DFT (r2SCAN) run on MgZr4N5 (#87) finished: F_vib(50 K) = 66 meV per atom, F_vib(100 K) = 65 meV per atom, F_vib(200 K) = 58 meV per atom, F_vib(298 K) = 43 meV per atom, F_vib(600 K) = -37 meV per atom, F_vib(1000 K) = -200 meV per atom
r2SCAN+U run on Sr3Fe2O4Cl2 (#139), absolute temperature 600 K finished: median group velocity of heat-carrying phonons along the direction of highest thermal conductivity = 2.4 km s⁻¹, κ-weighted median phonon lifetime for transport along the most conductive direction = 1.2 ps
r2SCAN + spin-orbit coupling run on Ba2CaB6O12 (#167), electron carriers finished: peak relaxation-time-normalized power factor at 300 K = 3.2 ×10¹⁰ W/(m K² s), peak relaxation-time-normalized power factor at 600 K = 8.7 ×10¹⁰ W/(m K² s), peak relaxation-time-normalized power factor at 900 K = 14 ×10¹⁰ W/(m K² s)
HSE06 + spin-orbit coupling run on ordered AgInTe0.5S1.5 (#5) finished: Seebeck coefficient along the maximum-conductivity direction at zero doping and T = 900 K = -600 μV K⁻¹, undoped Seebeck coefficient along the second-best conducting direction at 900 K = -607 μV K⁻¹, thermopower S at 900 K (undoped, direction of third-highest electrical conductivity) = -583 μV K⁻¹